## β-gallia in C2/m, point defect W_Ga, charge +1, spin 1, on the Ga site with 6 O at a mean 2.00 Å, about C1 symmetry, nucleus: Ga with 4 O at 1.83 to 1.85 Å, 3.38 Å from the atom with the most spin
DD-PBE0 on HSE06 geometries results
quadrupole coupling eQVzz/h of ⁶⁹Ga: 15.4 MHz
net spin on the atom (in its Voronoi cell): 0.006 electrons

## hexagonal gallium(III) nitride, (P_N + N_i) complex, charge 0, spin 1/2, about Cs symmetry, nucleus: Ga with 3 N at 1.92 to 1.97 Å and 1 P at 2.18 Å, 2.18 Å from the atom with the most spin
PBEsol on HSE06 geometries results
quadrupole coupling eQVzz/h of ⁶⁹Ga: 16.7 MHz
net spin on the atom (in its Voronoi cell): 0.017 electrons